With r2SCAN, from the Fermi surface, we obtain for YFe2Al10 (Cmcm) a ⟨ωp⟩ of 1.52 eV. Calculations on Mo3Ru (Pm-3n) with r2SCAN, from the Fermi surface yield a ⟨ωp⟩ of 5.04 eV. Calculations on V3C (Cmcm) with r2SCAN, from the Fermi surface yield a ⟨ωp⟩ of 3.96 eV. Calculations on YSc3Ni4 (R-3m) with r2SCAN, from the Fermi surface yield a ⟨ωp⟩ of 4.65 eV. Calculations on Hf3Zn5 (Cmmm) with r2SCAN+rVV10, from the Fermi surface yield a ⟨ωp⟩ of 3.65 eV. Calculations on LiSr2Ge3 (Fmmm) with r2SCAN+rVV10, from the Fermi surface yield a ⟨ωp⟩ of 1.33 eV. Calculations on Y2Cu2Sn (Cmmm) with r2SCAN, from the Fermi surface yield a ⟨ωp⟩ of 4.17 eV. With r2SCAN+rVV10, from the Fermi surface, we obtain for NiV2Se4 (C2/m) a ⟨ωp⟩ of 0.34 eV. With r2SCAN+rVV10, from the Fermi surface, we obtain for Bi4SeS2 (R-3m) a ⟨ωp⟩ of 1.33 eV. Calculations on CaAgSn (P-6m2) with r2SCAN, from the Fermi surface yield a ⟨ωp⟩ of 3.02 eV. Calculations on Sc3C (R-3m) with r2SCAN, from the Fermi surface yield a ⟨ωp⟩ of 2.00 eV. With r2SCAN, from the Fermi surface, we obtain for rocksalt yttrium arsenide a ⟨ωp⟩ of 1.72 eV. Calculations on A15 Nb3Bi with r2SCAN, from the Fermi surface yield a ⟨ωp⟩ of 2.13 eV. With r2SCAN, from the Fermi surface, we obtain for Ti3Tl (I4/mmm) a ⟨ωp⟩ of 2.33 eV. With r2SCAN, from the Fermi surface, we obtain for Pt3Cd2 (P4/m) a ⟨ωp⟩ of 4.42 eV. Calculations on Sc3NCl3 (R-3) with r2SCAN+rVV10, from the Fermi surface yield a ⟨ωp⟩ of 1.90 eV. With r2SCAN+rVV10, from the Fermi surface, we obtain for AgIn2Se4 (I-4) a ⟨ωp⟩ of 2.44 eV. Calculations on LiSn (Fd-3m) with r2SCAN+rVV10, from the Fermi surface yield a ⟨ωp⟩ of 4.90 eV. With r2SCAN, from the Fermi surface, we obtain for HfZr3C2 (R-3m) a ⟨ωp⟩ of 2.87 eV. Calculations on LiPdSn (P4/nmm) with r2SCAN+rVV10, from the Fermi surface yield a ⟨ωp⟩ of 5.50 eV. With r2SCAN, from the Fermi surface, we obtain for Zr2AsSe (R3m) a ⟨ωp⟩ of 3.89 eV. Calculations on Ba3Nb16O23 (Cmmm) with r2SCAN, from the Fermi surface yield a ⟨ωp⟩ of 2.08 eV. Calculations on Cu3GeSe4 (I-42m) with r2SCAN+rVV10, from the Fermi surface yield a ⟨ωp⟩ of 3.06 eV. Calculations on TaTe5 (Cmcm) with r2SCAN, from the Fermi surface yield a ⟨ωp⟩ of 3.58 eV.